- TiSi₂ (Fddd), unsupported 0.87-nm-thick nanosheet with (111) faces, made, a the shortest and c the longest lattice parameter, 14-atomic-layer film, Si-terminated top and bottom by a cut 0.28 Å above the next Si layer, H coverage of 4.4 atoms/nm² as an ordered layer on the top face, temperature 300 K, transport direction [101̄]: RPBE on rescaled r²SCAN geometries (remark: not checked against measurements) ballistic conductance per width (Fermi level shifted by -0.2 eV) 4.50 G₀/nm, ballistic conductance per width (Fermi level shifted by -0.1 eV) 3.97 G₀/nm, ballistic conductance per width (Fermi level shifted by +0.1 eV) 3.76 G₀/nm, ballistic conductance per width (Fermi level shifted by +0.2 eV) 3.42 G₀/nm
- ZrSi2 (Cmcm), free-standing 0.48 nm thick (110) film, 8 atomic layers, both faces Si-terminated and cut 0.37 Å above the next Si layer, 300 K, current along [001]: PBEsol on rescaled r²SCAN geometries (remark: not checked against measurements; partly reconstructed from the ideal cut) ballistic conductance per width (Fermi level shifted by -0.2 eV) 2.71 G₀/nm, ballistic conductance per width (Fermi level shifted by -0.1 eV) 3.02 G₀/nm, ballistic conductance per width (Fermi level shifted by +0.1 eV) 3.44 G₀/nm, ballistic conductance per width (Fermi level shifted by +0.2 eV) 3.17 G₀/nm